Crystal	Case	Functional	Remark	Energy relative to the polar orthorhombic Pca2_1 film [meV per formula unit]
antipolar orthorhombic (Pbca) ZrO2 with Sc on 6.25% of the cation sites and compensating vacancies on 1.56% of the O sites	clamped to the polar phase's (111) plane at +3% biaxial strain, in its own lowest orientation, one quasi-random Zr30Sc2O63 cell	HSE06 on r²SCAN+rVV10 geometries	not checked against measurements; the polar phase is strongly distorted	16.0
polar orthorhombic (Pca21) ZrO2 with Ba on 3.12% of the cation sites and compensating vacancies on 1.56% of the O sites	clamped to the polar phase's (111) plane at +3% biaxial strain, in its own lowest orientation, one quasi-random Zr31BaO63 cell	HSE06 on r²SCAN+rVV10 geometries	not checked against measurements	0.0
orthorhombic Pca2₁ HfO2	clamped to the polar phase's (101) plane at 0% biaxial strain, in its own lowest orientation	DFT-r2SCAN	not checked against measurements	0.0
polar orthorhombic ZrO2 with Ce substituting for 6.25% of the cations	clamped to the polar phase's (111) plane at -1% biaxial strain, in its own lowest orientation, one quasi-random Zr30Ce2O64 cell	DFT (LDA)	not checked against measurements	0.0
P21/c Hf0.5Zr0.5O2 with 6.25% of the cations replaced by Y, charge-balanced by O vacancies at 1.56% site concentration	clamped to the polar phase's (001) plane at +1% biaxial strain, in its own lowest orientation, one quasi-random Hf15Zr15Y2O63 cell	r²SCAN+rVV10	not checked against measurements	-25.6
polar Pca2₁ phase of HfO2 with 3.12 cat.% Ca and compensating vacancies on 1.56% of O sites	clamped to the polar phase's (111) plane at -2% biaxial strain, in its own lowest orientation, one quasi-random Hf31CaO63 cell	r²SCAN+rVV10	not checked against measurements	0.0
polar Pca2₁ phase of HfO2 with 3.12 cat.% Sr and compensating vacancies on 1.56% of O sites	clamped to the polar phase's (111) plane at +2% biaxial strain, in its own lowest orientation, one quasi-random Hf31SrO63 cell	HSE06 on r²SCAN+rVV10 geometries	not checked against measurements	0.0
antipolar orthorhombic (Pbca) Hf0.5Zr0.5O2 with Ca on 3.12% of the cation sites and compensating vacancies on 1.56% of the O sites	clamped to the polar phase's (001) plane at -1% biaxial strain, in its own lowest orientation, one quasi-random Zr16Hf15CaO63 cell	r²SCAN+rVV10	not checked against measurements	-19.6
ZrO2 + 6.25 at.% Al (cation basis), orthorhombic Pbca, antipolar, with 1.56% of O sites empty to balance the dopant charge	clamped to the polar phase's (001) plane at +2% biaxial strain, in its own lowest orientation, one quasi-random Zr30Al2O63 cell	DFT (LDA)	not checked against measurements; the polar phase is strongly distorted	-0.6
antipolar orthorhombic (Pbca) ZrO2 with Gd on 6.25% of the cation sites and compensating vacancies on 1.56% of the O sites	clamped to the polar phase's (111) plane at 0% biaxial strain, in its own lowest orientation, one quasi-random Zr30Gd2O63 cell	DFT-PBEsol	not checked against measurements	-5.3
titanium-doped ZrO2, monoclinic P21/c polymorph, 6.25% cation-site doping	clamped to the polar phase's (001) plane at -3% biaxial strain, in its own lowest orientation, one quasi-random Zr30Ti2O64 cell	HSE06 on r²SCAN+rVV10 geometries	not checked against measurements	-55.7
orthorhombic Pca2₁ ZrO2	clamped to the polar phase's (111) plane at -3% biaxial strain, in its own lowest orientation	r²SCAN+rVV10	not checked against measurements	-0.8
antipolar orthorhombic (Pbca) Hf0.5Zr0.5O2 with La on 6.25% of the cation sites and compensating vacancies on 1.56% of the O sites	clamped to the polar phase's (001) plane at +1% biaxial strain, in its own lowest orientation, one quasi-random Hf15Zr15La2O63 cell	DFT-PBEsol	not checked against measurements	-10.5
antipolar orthorhombic (Pbca) Hf0.5Zr0.5O2 with Ga on 6.25% of the cation sites and compensating vacancies on 1.56% of the O sites	clamped to the polar phase's (001) plane at -1% biaxial strain, in its own lowest orientation, one quasi-random Hf15Zr15Ga2O63 cell	DFT-PBEsol	not checked against measurements	-7.7
tetragonal P42/nmc Hf0.5Zr0.5O2	clamped to the polar phase's (001) plane at -3% biaxial strain, in its own lowest orientation, one quasi-random Hf16Zr16O64 cell	HSE06 on r²SCAN+rVV10 geometries	the same calculation in r2SCAN+rVV10 missed its lab check	12.5
P42/nmc tetragonal Hf0.5Zr0.5O2 containing 6.25% cerium on the metal sites	clamped to the polar phase's (001) plane at -1% biaxial strain, in its own lowest orientation, one quasi-random Hf15Zr15Ce2O64 cell	DFT-PBEsol	the same calculation in r2SCAN+rVV10 missed its lab check	36.3
P21/c Hf0.5Zr0.5O2 with 3.12% of the cations replaced by Mg, charge-balanced by O vacancies at 1.56% site concentration	clamped to the polar phase's (111) plane at -1% biaxial strain, in its own lowest orientation, one quasi-random Zr16Hf15MgO63 cell	r²SCAN+rVV10	not checked against measurements; the monoclinic phase is strongly distorted	31.5
ZrO2 + 3.12 at.% Ca (cation basis), orthorhombic Pbca, antipolar, with 1.56% of O sites empty to balance the dopant charge	clamped to the polar phase's (111) plane at +2% biaxial strain, in its own lowest orientation, one quasi-random Zr31CaO63 cell	HSE06 on r²SCAN+rVV10 geometries	not checked against measurements	5.9
Hf0.5Zr0.5O2 in the tetragonal P42/nmc structure with Sc replacing 6.25% of the cations, charge-balanced by vacancies on 1.56% of the O sites	clamped to the polar phase's (111) plane at +1% biaxial strain, in its own lowest orientation, one quasi-random Hf15Zr15Sc2O63 cell	DFT-PBEsol	the same calculation in r2SCAN+rVV10 missed its lab check	30.7
antipolar o-HfO2 (Pbca) with Ti substituted at 6.25% of the cation sites	clamped to the polar phase's (001) plane at -2% biaxial strain, in its own lowest orientation, one quasi-random Hf30Ti2O64 cell	HSE06 on r²SCAN+rVV10 geometries	not checked against measurements	-49.1
HfO2 in the tetragonal P42/nmc structure with Ba replacing 3.12% of the cations, charge-balanced by vacancies on 1.56% of the O sites	clamped to the polar phase's (111) plane at +3% biaxial strain, in its own lowest orientation, one quasi-random Hf31BaO63 cell	r²SCAN+rVV10	this method missed its lab check; the tetragonal cell is distorted, and is tetragonal only on average	17.8
polar orthorhombic (Pca21) HfO2 with Ce on 6.25% of the cation sites	clamped to the polar phase's (001) plane at -3% biaxial strain, in its own lowest orientation, one quasi-random Hf30Ce2O64 cell	DFT-r2SCAN	not checked against measurements	-62.3
antipolar o-Hf0.5Zr0.5O2 (Pbca) with Ti substituted at 6.25% of the cation sites	clamped to the polar phase's (001) plane at +2% biaxial strain, in its own lowest orientation, one quasi-random Hf15Zr15Ti2O64 cell	r²SCAN+rVV10	not checked against measurements	-13.7
HfO2 in the tetragonal P42/nmc structure with Mg replacing 3.12% of the cations, charge-balanced by vacancies on 1.56% of the O sites	clamped to the polar phase's (111) plane at +3% biaxial strain, in its own lowest orientation, one quasi-random Hf31MgO63 cell	r²SCAN+rVV10	this method missed its lab check; the tetragonal cell is distorted, and is tetragonal only on average	4.7
polar Pca2₁ phase of ZrO2 with 3.12 cat.% Mg and compensating vacancies on 1.56% of O sites	clamped to the polar phase's (001) plane at -1% biaxial strain, in its own lowest orientation, one quasi-random Zr31MgO63 cell	DFT-r2SCAN	not checked against measurements	0.0
antipolar orthorhombic (Pbca) ZrO2 with Sr on 3.12% of the cation sites and compensating vacancies on 1.56% of the O sites	clamped to the polar phase's (001) plane at +2% biaxial strain, in its own lowest orientation, one quasi-random Zr31SrO63 cell	HSE06 on r²SCAN+rVV10 geometries	not checked against measurements	-16.7
polar orthorhombic HfO2 with Si substituting for 6.25% of the cations	clamped to the polar phase's (001) plane at -2% biaxial strain, in its own lowest orientation, one quasi-random Hf30Si2O64 cell	DFT-r2SCAN	not checked against measurements	0.0